First-principles data

With DFT-PBEsol, we obtain for a Ga-on-Bi substitution in BiTaO4 (bismuth tantalate) (Pnc2) (1 in 4) a substitutional energy of -0.59 eV. With DFT (r2SCAN), we obtain for a P-on-O substitution (site 4 of 4) in Dion–Jacobson Nb2BiCsO7 (1 in 28) a net μ_spin per cell of 1 μ_B and a largest atomic spin magnetic moment of 0.423 μ_B. With HSE06+D3, we obtain for ordered Hf0.4Zr0.6Se2 (C2/m) a unit-cell parameter a of 23.26 Å, a cell parameter along the b axis of 3.759 Å, a unit-cell edge length c of 9.075 Å, a mass density of 6.101 g/cm3, an average distance from each atom to its closest neighbor of 2.669 Å and a cell angle beta (conventional cell) of 103.0 degrees. With r²SCAN+rVV10, we obtain for the (100) surface of InMnF3 (Ama2) (6.1 Å film) (remark: not the ground state) a magnetization M of 1.00 Bohr magnetons per atom. With r²SCAN+rVV10, we obtain for a (110) slab of Au5Ta (C2/m) (11.1 Å film) a density of states within about 0.2 eV of the Fermi energy of 0.470 states/eV per atom. Calculations on a (101) slab of ordered Ta0.2Nb0.8Mn (P4/mmm) (11.9 Å film) with MACE-MPA-0 (machine-learned potential) yield a γ_surf of 2.63 J/m2. Calculations on HgScRbBr6 (P312) with hybrid DFT (HSE06) yield a computed energy gap of 3.18 eV. Calculations on a P-on-As substitution (next to 2 Al and 2 B) in Al3B2As5 (Cm) (1 in 25) with PET-OMat-S+D3(BJ) (machine-learned potential) yield a substitutional energy of -0.31 eV. With mTASK, we obtain for a neutral Ti-on-Hf antisite in Hf3Zr3TiN8 (R-3m) (30-atom cell) a density of states within about 0.4 eV of the Fermi energy of 0.214 states/eV per atom. Calculations on a Hf-on-In substitution in InCuMg2Se4 (Cm) (1 in 6) with hybrid DFT (HSE06) yield a computed largest energy gap near the Fermi level of 1.128 eV and a computed energy of the lowest unoccupied state relative to the highest occupied state of 0.000 eV. Calculations on a (110) slab of Au2RuY3 (P4/mmm) (9.8 Å film) with DFT (r2SCAN) yield a vacuum work function of 3.43 eV. Calculations on a Pb-on-Sn substitution in Sn2Ta (P3212) (1 in 18) with BEEF-vdW yield a density of states within about 0.4 eV of the Fermi energy of 0.437 states/eV per atom.